First-principles data

Calculations on Ru₂RhCo₃ (P3m1) with MACE-MPA-0 (machine-learned potential) yield a single-crystal elastic constant C44 of 95.71 GPa, a ν (Hill average) of 0.280, a longitudinal wave velocity of the polycrystalline aggregate of 6.233 km/s, a transverse wave speed cT in a polycrystalline solid of 3.448 km/s and a ΘD (elastic) of 489.8 K. Calculations on Sr₂Pt₄Si₃ (I4̄m2) with PET-OMAD-S (machine-learned potential) yield a single-crystal elastic constant C44 of 46.34 GPa, a ν (Hill average) of 0.347, a longitudinal wave velocity of the polycrystalline aggregate of 4.128 km/s, a transverse wave speed cT in a polycrystalline solid of 1.997 km/s and a ΘD (elastic) of 250.3 K. With PET-MAD-S 1.6 (machine-learned potential), we obtain for Y5PdAl4 (P4/mmm) a single-crystal elastic constant C44 of 45.66 GPa, a ν (Hill average) of 0.276, a longitudinal wave velocity of the polycrystalline aggregate of 4.806 km/s, a transverse wave speed cT in a polycrystalline solid of 2.672 km/s and a ΘD (elastic) of 311.5 K. Calculations on Rh₄Ni₃Ge (I4/mmm) with PET-OMat-S (machine-learned potential) yield a single-crystal elastic constant C44 of 118.4 GPa, a ν (Hill average) of 0.329, a longitudinal wave velocity of the polycrystalline aggregate of 5.462 km/s, a transverse wave speed cT in a polycrystalline solid of 2.756 km/s and a ΘD (elastic) of 392.4 K. With DFT-PBEsol, we obtain for TaSnSe₂ (P6₃/mmc) a single-crystal elastic constant C44 of 6.85 GPa and a ν (Hill average) of 0.336. With DFT-PBEsol, we obtain for Ga2S3 (I41md) a single-crystal elastic constant C44 of 20.77 GPa, a ν (Hill average) of 0.249, a longitudinal wave velocity of the polycrystalline aggregate of 4.103 km/s, a transverse wave speed cT in a polycrystalline solid of 2.372 km/s and a ΘD (elastic) of 270.6 K. With DFT-r2SCAN, we obtain for RbAu₃Se₂ (P3̄m1) a single-crystal elastic constant C44 of 10.32 GPa, a ν (Hill average) of 0.324, a longitudinal wave velocity of the polycrystalline aggregate of 1.700 km/s, a transverse wave speed cT in a polycrystalline solid of 0.868 km/s and a ΘD (elastic) of 93.57 K. With PET-OMat-S (machine-learned potential), we obtain for Pd5Au2Sb (I4/mmm) a single-crystal elastic constant C44 of 61.22 GPa, a ν (Hill average) of 0.392, a longitudinal wave velocity of the polycrystalline aggregate of 3.832 km/s, a transverse wave speed cT in a polycrystalline solid of 1.617 km/s and a ΘD (elastic) of 213.6 K.